Computed values

- Ti3Os2O10 [P42/mnm]: r2SCAN+U maximum on-site magnetic moment 0.75 μ_B, μ0M 0.00 T, energy of the lowest non-ferromagnetic order relative to the ferromagnetic state -137.9 meV per magnetic atom
- Fe4CoPd6Pt7 [Amm2, no. 38]: r²SCAN maximum on-site magnetic moment 3.56 μ_B, μ0M 0.93 T, absolute spin polarisation at the Fermi level 42 %, energy of the lowest non-ferromagnetic order relative to the ferromagnetic state 9 meV per magnetic atom
- ZrTa2Ge3 [P-6m2, no. 187]: r²SCAN (remark: the magnetic order is undecided) maximum on-site magnetic moment 0.39 μ_B, μ0M 0.12 T, absolute spin polarisation at the Fermi level 31 %, energy of the lowest non-ferromagnetic order relative to the ferromagnetic state 0.0 meV per magnetic atom
- Ti5Co2GaC5 [P4/mmm]: r²SCAN maximum on-site magnetic moment 1.14 μ_B, μ0M 0.00 T, absolute spin polarisation at the Fermi level 0.00 %, energy of the lowest non-ferromagnetic order relative to the ferromagnetic state -10 meV per magnetic atom
- Mn2NF [Cmcm, no. 63]: r²SCAN maximum on-site magnetic moment 4.26 μ_B, μ0M 0.39 T, absolute spin polarisation at the Fermi level 18 %, energy of the lowest non-ferromagnetic order relative to the ferromagnetic state -137 meV per magnetic atom
- Fe3Ni3C [Pbcm, no. 57]: GGA-PBEsol maximum on-site magnetic moment 2.53 μ_B, μ0M 0.00 T, absolute spin polarisation at the Fermi level 0.00 %, energy of the lowest non-ferromagnetic order relative to the ferromagnetic state -6 meV per magnetic atom
- Co5SiP2 [P1]: r2SCAN+rVV10 (remark: the magnetic order is undecided) maximum on-site magnetic moment 0.74 μ_B, μ0M 0.06 T, absolute spin polarisation at the Fermi level 2 %, energy of the lowest non-ferromagnetic order relative to the ferromagnetic state 1 meV per magnetic atom
- Cm2Zr2O7 [Fd-3m, no. 227]: r²SCAN maximum on-site magnetic moment 6.37 μ_B, μ0M 0.00 T, energy of the lowest non-ferromagnetic order relative to the ferromagnetic state -15 meV per magnetic atom
- Sr2MoOS3 [P1, no. 1]: r²SCAN maximum on-site magnetic moment 0.54 μ_B, μ0M 0.00 T, absolute spin polarisation at the Fermi level 58 %, energy of the lowest non-ferromagnetic order relative to the ferromagnetic state -17 meV per magnetic atom
- NiCuAuSe [Cmcm, no. 63]: r2SCAN+rVV10 maximum on-site magnetic moment 0.70 μ_B, μ0M 0.14 T, absolute spin polarisation at the Fermi level 3 %
- TiCu3Au2 [P-1, no. 2]: r²SCAN maximum on-site magnetic moment 0.72 μ_B, μ0M 0.00 T, absolute spin polarisation at the Fermi level 0.00 %, energy of the lowest non-ferromagnetic order relative to the ferromagnetic state -11 meV per magnetic atom
- Sr4CaSi2 [C2/m]: r²SCAN (remark: the magnetic order is undecided) maximum on-site magnetic moment 0.08 μ_B, μ0M 0.01 T, absolute spin polarisation at the Fermi level 5 %
- Li3MnO4 [P-43m, no. 215]: r2SCAN+U maximum on-site magnetic moment 1.56 μ_B, μ0M 0.00 T, energy of the lowest non-ferromagnetic order relative to the ferromagnetic state -3 meV per magnetic atom
- Pb2ScOsO6 [R3, no. 146]: r²SCAN maximum on-site magnetic moment 1.35 μ_B, μ0M 0.00 T, energy of the lowest non-ferromagnetic order relative to the ferromagnetic state -31 meV per magnetic atom
- CoTcO3 [R-3, no. 148]: r²SCAN maximum on-site magnetic moment 2.40 μ_B, μ0M 0.00 T, energy of the lowest non-ferromagnetic order relative to the ferromagnetic state -194 meV per magnetic atom
- CsVF3 [R3m, no. 160]: r2SCAN+U maximum on-site magnetic moment 2.32 μ_B, μ0M 0.00 T, energy of the lowest non-ferromagnetic order relative to the ferromagnetic state -39 meV per magnetic atom